HSE predicts that Pb2HgSeTe2 (space group P1) has a ΔEf of -0.38 eV per atom.